Simulation summary

formula  symmetry  method  surface energy [J m-2]
LaAlN₂(101)  I4̄2d  DFT (r2SCAN)  1.17